First-principles data

Crystal; Space group; measured; Theory; Result
Dy2MoO6 (dysprosium oxymolybdate); P2/c, no. 13; -; r2SCAN meta-GGA; density 7.73 g/cm³
ε-tantalum nitride; P-62m, no. 189; density 13.8 g/cm³ (ε, hexagonal), cohesive energy 7.8 eV per atom (hexagonal, atomization enthalpy at 298 K, thermochemical cycle); r2SCAN meta-GGA; "density 14.25 g/cm³; energy above competing phases -108 meV/atom; cohesive energy 7.73 eV/atom; states at Fermi level 0.08 per eV per atom"